At the r2SCAN meta-GGA level, neutral lithium in an interstitial position (Li_i) in cubic magnesium dioxide (supercell size: 24 atoms) shows a total magnetic moment per cell of 1 μB and a maximum site-projected spin moment of 0.145 μB. At the PBE0 level, a neutral arsenic-site vacancy (V_As) (next to 2 Al, 1 Ga and 1 In) in InGaAl4As6 [P2, monoclinic] (supercell size: 24 atoms) (remark: doubtful) shows a total magnetic moment per cell of 0.000 μB and a maximum site-projected spin moment of 0.000 μB. At the DFT (PBEsol) level, an antimony-on-tin substitution (Sb_Sn) (site 2 of 2) in PbSn4Te5 [I4/mmm, tetragonal] (x_Sb = 12.5%) (remark: doubtful) shows a total magnetic moment per cell of 0.261 μB and a maximum site-projected spin moment of 0.070 μB. At the PW91 level, a neutral tantalum-site vacancy (V_Ta) in TaNbO5 [Pmc21, orthorhombic] (supercell size: 28 atoms) shows a total magnetic moment per cell of 5 μB and a maximum site-projected spin moment of 1.391 μB.